{"compound": "gallium mononitride (GaN)", "space_group": "No. 186", "system": "boron on the gallium sublattice at a threading edge dislocation with b = 1/3⟨11-20⟩, Burgers vector 1/3⟨11-20⟩, line along [0001], glide plane (1-100), core structure: 5/7 ring, one defect per 10.4 Å of line", "method": "r2SCAN", "distance between boron and its closest atom in the bulk, charge 0 [Å]": 1.66, "Löwdin charge of B in the bulk, charge state 0 [e]": 0.41, "V_rel in bulk (charge state 0) [Å^3]": -13.2}
{"compound": "metallic silver (Ag)", "space_group": "No. 225", "system": "B interstitial at the 1/2⟨110⟩ edge dislocation, Burgers vector 1/2⟨110⟩, line along ⟨112⟩, glide plane (111), one defect per 9.9 Å of line", "method": "PBEsol", "distance between B and its closest neighboring atom in the bulk [Å]": 2.15, "Löwdin partial charge of B in bulk material [e]": -1.26}
{"compound": "aluminium arsenide (AlAs)", "space_group": "No. 216", "system": "boron on the aluminum sublattice at the As-core 90° Shockley partial dislocation, Burgers vector 1/6⟨112⟩, line along ⟨110⟩, glide plane (111), core structure: glide set, with the double-period reconstruction, one defect per 16.1 Å of line", "method": "r2SCAN", "distance between boron and its closest atom in the bulk, charge 0 [Å]": 2.17, "Löwdin charge of B in the bulk, charge state 0 [e]": -0.33, "V_rel in bulk (charge state 0) [Å^3]": -20.9}